Calculated properties

PET-OMat-S+D3(BJ) (machine-learned potential) gives ordered Cd₀.₅Zn₀.₅Se₀.₂₅Te₀.₇₅ [Amm2] a vt (polycrystal) of 1.722 km/s and an elastic Debye temperature θD of 185.5 K.

PET-OMat-S (machine-learned potential) predicts that La₂AsSe [C2/c] has a vt (polycrystal) of 2.373 km/s and an elastic Debye temperature θD of 255.8 K.

DFT (PBEsol) gives Rb₂RuF₆ [P-3m1] a vt (polycrystal) of 1.565 km/s and an elastic Debye temperature θD of 205.9 K.

DFT (PBEsol) gives Mg₂Fe₃Ga [R-3m] a vt (polycrystal) of 3.309 km/s and an elastic Debye temperature θD of 454.2 K.

r2SCAN meta-GGA gives SrAsP2 [P-1] a vt (polycrystal) of 2.655 km/s and an elastic Debye temperature θD of 305.8 K.

PET-OMat-S (machine-learned potential) predicts that ordered LaP₀.₅As₀.₅ [Fd-3m] has a vt (polycrystal) of 2.625 km/s and an elastic Debye temperature θD of 283.9 K.

r2SCAN meta-GGA predicts that CaIn₂I₄ [C2/m] has a vt (polycrystal) of 1.075 km/s and an elastic Debye temperature θD of 102.6 K.

PET-OMAD-S (machine-learned potential) gives CaMg₂S₃ [C2/m] a vt (polycrystal) of 4.065 km/s and an elastic Debye temperature θD of 502.4 K.

MACE-MPA-0+D3(BJ) (machine-learned potential) gives ordered BaPdSe₀.₅S₁.₅ [C2] a vt (polycrystal) of 1.790 km/s and an elastic Debye temperature θD of 203.4 K.

DFT (PBEsol) predicts that Fe₄CoNi₁₅ [P4/mmm] has a vt (polycrystal) of 3.468 km/s and an elastic Debye temperature θD of 524.9 K.

SevenNet-l3i5 (machine-learned potential) predicts that Ni₄Sn₃Sb [C2/m] has a vt (polycrystal) of 1.995 km/s and an elastic Debye temperature θD of 258.1 K.

DFT (PBEsol) predicts that ordered In₀.₂₅Al₀.₇₅P₀.₅Sb₀.₅ [Cmm2] has a vt (polycrystal) of 2.814 km/s and an elastic Debye temperature θD of 316.4 K.

DFT (PBEsol) predicts that Mg₂Co₃Ga [R-3m] has a vt (polycrystal) of 3.220 km/s and an elastic Debye temperature θD of 449.1 K.

DFT (PBEsol) gives LaCe₂SnO [P4/mmm] a vt (polycrystal) of 2.400 km/s and an elastic Debye temperature θD of 278.8 K.

DFT (PBEsol) gives La₂FeIr₄Sn₃ [P-4m2] (constrained to the La₂FeIr₄Ge₃ lattice) a vt (polycrystal) of 1.838 km/s and an elastic Debye temperature θD of 236.7 K.

DFT (PBEsol) predicts that V₂CoNi₂Si₄ [P3m1] has a vt (polycrystal) of 3.510 km/s and an elastic Debye temperature θD of 495.9 K.